First-principles data

Crystal & Case & Method & Remark & Result \\
\hline
HfCl4 + AlI3 → HfCl3I + AlClI2 (gas-phase ligand exchange) & - & ωB97X-D3(BJ) & - & length of the newly formed Hf–I bond in the first product 2.65 Å; first-product Mayer bond order for the newly created Hf–I bond 1.21; Hirshfeld charge of Hf in the first product 0.59 e \\
gas-phase reaction HfI4 + Si(NH2)4 → Hf(NHSi(NH2)3)I3 + HI & second reactant: a molecular model of an amino group; surface modeled: silicon nitride & ωB97X-D3(BJ) & - & Hf–I bond distance (reacting bond, first reactant) 2.64 Å; Mayer bond order of the first reactant's reacting hafnium–iodine bond 1.26; first reactant's Hirshfeld charge on hafnium 0.39 e; R_H–N (reacting bond in reactant 2) 1.01 Å; Mayer's bond order for the reacting hydrogen-nitrogen bond in the second-listed reactant 0.95 \\
first-order saddle point on the gas-phase protolysis pathway from HfI4 + N2H4 to Hf(NH2NH)I3 + HI & on the S = 0 spin surface & ωB97X-D3(BJ) & - & breaking hafnium–iodine bond distance 4.54 Å; Mayer bond order of the breaking Hf–I bond 0.04; breaking hydrogen–nitrogen bond distance 1.47 Å; Mayer bond order of the breaking H–N bond 0.25; incipient Hf–N bond distance 2.09 Å; Mayer bond index for the forming Hf-N bond 1.26 \\
transition state for HfI4 + Si(OH)(OSiH3)3 → Hf(OH)I3 + SiI(OSiH3)3 in the gas phase & singlet path; second reactant: a molecular model of a lone silanol; surface modeled: silica & ωB97X-D3(BJ) & another of the model's groups binds in the highest saddle, which may lie too low & breaking hafnium–iodine bond distance 2.95 Å; Mayer bond order of the breaking Hf–I bond 0.60; breaking silicon–oxygen bond distance 1.76 Å; Mayer bond order of the breaking Si–O bond 0.89; incipient Hf–O bond distance 2.20 Å; Mayer bond index for the forming Hf-O bond 0.50 \\
intermediate in the gas-phase ligand-exchange reaction HfI4 + AlH3 → HfHI3 + AlH2I & spin singlet, original and newly formed bonds coexisting & ωB97X-D3(BJ) & - & Hf-I internuclear distance for the bond broken in going from reactants to products 2.99 Å; Mayer bond order of the Hf–I bond broken in the reaction 0.46; Al-H internuclear distance for the bond broken in going from reactants to products 1.66 Å; Mayer bond order of the Al–H bond broken in the reaction 0.57; Hf–H distance (bond formed in the reaction) 2.07 Å; MBO of the Hf–H bond that forms in the reaction 0.36 \\
HfCl4 + SiH2I2 → HfCl3I + SiH2ClI (gas-phase ligand exchange) & - & ωB97X-D3(BJ) & - & length of the newly formed Hf–I bond in the first product 2.65 Å; first-product Mayer bond order for the newly created Hf–I bond 1.21; Hirshfeld charge of Hf in the first product 0.59 e; length of the newly formed Si–Cl bond in the second product 2.04 Å; BO_Mayer(Si–Cl) of the new bond in product 2 1.18; Hirshfeld atomic charge of Si in the second reaction product 0.30 e \\
gas-phase reaction HfI4 + Si(OH)(NH2)3 → Hf(OSi(NH2)3)I3 + HI & second reactant: a molecular model of a silanol on nitride; surface modeled: silicon nitride & ωB97X-D3(BJ) & - & Hf–I bond distance (reacting bond, first reactant) 2.64 Å; Mayer bond order of the first reactant's reacting hafnium–iodine bond 1.26; first reactant's Hirshfeld charge on hafnium 0.39 e; R_H–O (reacting bond in reactant 2) 0.96 Å; Mayer's bond order for the reacting hydrogen-oxygen bond in the second-listed reactant 0.94 \\
transition state for HfI4 + Si(NH2)(OSiH3)3 → Hf(NH2)I3 + SiI(OSiH3)3 in the gas phase & singlet path; second reactant: a molecular model of an amino group on oxide; surface modeled: silicon oxynitride & ωB97X-D3(BJ) & another of the model's groups binds in the highest saddle, which may lie too low & breaking hafnium–iodine bond distance 4.14 Å; Mayer bond order of the breaking Hf–I bond 0.10; breaking silicon–nitrogen bond distance 1.75 Å; Mayer bond order of the breaking Si–N bond 1.06; incipient Hf–N bond distance 2.32 Å; Mayer bond index for the forming Hf-N bond 0.55 \\